First-principles data

tetragonal Sn (tin) (P4<sub>3</sub>2<sub>1</sub>2, No. 96) by SCAN0 (remark: doubtful) => median optical transition energy 2.562 eV
orthorhombic AgAlSnSe<sub>4</sub> (Imma, No. 74) by Hartree-Fock => median optical transition energy 11.46 eV
AlInB8P6Sb4 (Pm) by HSE => median optical transition energy 5.556 eV
Cd2TaNbO7 (Cm) by r²SCAN => median optical transition energy 8.150 eV, mixing energy relative to Cd<sub>2</sub>Nb<sub>2</sub>O<sub>7</sub> and Cd<sub>2</sub>Ta<sub>2</sub>O<sub>7</sub> in the C2/m structure -0.159 meV atom⁻¹